Compound, Symmetry, Case, Functional, Remark, Result
delta′-NbN, P63/mmc, "(11-20) surface, 7.5 Å film", r²SCAN, -, density of electronic states g(E) within roughly 0.2 eV on either side of the Fermi level 0.372 states/eV per atom
TiNbP2, Imm2, "(100) surface, 9.9 Å film", rev-vdW-DF2, -, density of electronic states g(E) within roughly 0.2 eV on either side of the Fermi level 0.824 states/eV per atom
HfSi, P63/mmc, -, GGA-PBEsol, -, density of electronic states g(E) within roughly 0.2 eV on either side of the Fermi level 0.347 states/eV per atom
hcp iron, -, "(10-11) surface plane, thickness t = 7.5 Å", GGA-PBE, doubtful, density of electronic states g(E) within roughly 0.2 eV on either side of the Fermi level 1.750 states/eV per atom
Mo2Nb, P-3m1, "(10-10) surface plane, thickness t = 10.5 Å", GGA-PBE, "doubtful: the cells may differ in a second way, such as a distortion that only some of them made, so their differences needn't come from the stated change", density of electronic states g(E) within roughly 0.2 eV on either side of the Fermi level 1.036 states/eV per atom
RuPd2NiGe2, P-4m2, "(001) surface, 19.5 Å film", LDA, -, density of electronic states g(E) within roughly 0.2 eV on either side of the Fermi level 0.922 states/eV per atom
γ-MoC, P-6m2, "(11-20) surface, 7.2 Å film", GGA-PBEsol, -, density of electronic states g(E) within roughly 0.2 eV on either side of the Fermi level 0.454 states/eV per atom
W2MoSi6, Immm, "(001) surface, 4.8 Å film", GGA-PBE, -, density of electronic states g(E) within roughly 0.2 eV on either side of the Fermi level 0.890 states/eV per atom
1T-platinum diselenide, P-3m1, -, GGA-PBE, -, density of electronic states g(E) within roughly 0.2 eV on either side of the Fermi level 0.251 states/eV per atom
NbTaN2, Pmc21, "(010) surface plane, thickness t = 17.2 Å", GGA-PBE, -, density of electronic states g(E) within roughly 0.2 eV on either side of the Fermi level 0.366 states/eV per atom
B20 PtAl, P213, "(001) surface, 4.9 Å film", r2SCAN+rVV10, -, density of electronic states g(E) within roughly 0.2 eV on either side of the Fermi level 0.365 states/eV per atom
WGeSi, I4mm, "(100) surface plane, thickness t = 8.2 Å", RPBE, -, density of electronic states g(E) within roughly 0.2 eV on either side of the Fermi level 0.551 states/eV per atom
RhCuAl4, I422, -, GGA-PBEsol, doubtful, density of electronic states g(E) within roughly 0.2 eV on either side of the Fermi level 0.375 states/eV per atom
SnSiTe, P4/nmm, -, GGA-PBE, -, density of electronic states g(E) within roughly 0.2 eV on either side of the Fermi level 0.462 states/eV per atom
W2Ta, Fmmm, "(001) surface plane, thickness t = 13.5 Å", GGA-PBEsol, -, density of electronic states g(E) within roughly 0.2 eV on either side of the Fermi level 0.605 states/eV per atom
MoWSi4, -, "(010) surface slab, thickness ≈ 8 Å, indexed as {001} in the underlying tetragonal cell", GGA-PBE, doubtful, density of electronic states g(E) within roughly 0.2 eV on either side of the Fermi level 0.497 states/eV per atom
AgCuAl, Imm2, "(010) surface, 4.8 Å film", GGA-PBE, -, density of electronic states g(E) within roughly 0.2 eV on either side of the Fermi level 0.350 states/eV per atom
ZrTe2 (zirconium ditelluride), P-3m1, -, LDA (VWN), -, density of electronic states g(E) within roughly 0.2 eV on either side of the Fermi level 0.343 states/eV per atom; Fermi velocity averaged over the Fermi surface 5.347 10⁵ m/s
BiSnCuAu, P3m1, -, r²SCAN, -, density of electronic states g(E) within roughly 0.2 eV on either side of the Fermi level 0.435 states/eV per atom
Al5Co2, C2/m, "(100) surface plane, thickness t = 4.2 Å", optB88-vdW, -, density of electronic states g(E) within roughly 0.2 eV on either side of the Fermi level 0.711 states/eV per atom
HfPtGe2, Pmn21, "(100) surface, 7.7 Å film", GGA-PBE, -, density of electronic states g(E) within roughly 0.2 eV on either side of the Fermi level 0.644 states/eV per atom
hexagonal niobium disilicide, -, "(0001) surface plane, thickness t = 4.4 Å", GGA-PBEsol, -, density of electronic states g(E) within roughly 0.2 eV on either side of the Fermi level 0.556 states/eV per atom
Al3AuCo, P3m1, "(11-20) surface plane, thickness t = 8.2 Å", LDA, -, density of electronic states g(E) within roughly 0.2 eV on either side of the Fermi level 0.407 states/eV per atom
γ-Nb4N3, I4/mmm, "(100) surface plane, thickness t = 10.9 Å", GGA-PBEsol, -, density of electronic states g(E) within roughly 0.2 eV on either side of the Fermi level 0.446 states/eV per atom